Calculated properties

Formula  System  Functional  Remark  Electron-impact ionization rate coefficient (Maxwellian electrons, kT = 2 eV) [m³/s]  Electron-impact ionization rate coefficient (Maxwellian electrons, kT = 3 eV) [m³/s]  Electron-impact ionization rate coefficient (Maxwellian electrons, kT = 5 eV) [m³/s]  Electron-impact ionization rate coefficient (Maxwellian electrons, kT = 10 eV) [m³/s]
gaseous AlMe2(SiMe3)  name: dimethyl(trimethylsilyl)aluminium  binary-encounter-Bethe (BEB) theory on G0W0 levels//ωB97X-D3(BJ)  not checked against measurements  7.8e-16  5.9e-15  3.6e-14  1.8e-13
gaseous SbH(NEtMe)2  name: bis(ethylmethylamido)hydridoantimony  binary-encounter-Bethe (BEB) theory on G0W0 levels//ωB97X-D3(BJ)  not checked against measurements  1.1e-15  7.4e-15  4.3e-14  2.1e-13
gaseous BH3(OH2)  name: aquatrihydridoboron  binary-encounter-Bethe (BEB) theory on G0W0 levels//ωB97X-D3(BJ)  not checked against measurements  1.1e-16  1.1e-15  7.6e-15  4.1e-14
gaseous MoH(CO)2  name: dicarbonylhydridomolybdenum  binary-encounter-Bethe (BEB) theory on G0W0 levels//ωB97X-D3(BJ)  not checked against measurements  9.1e-16  5.2e-15  2.5e-14  1.1e-13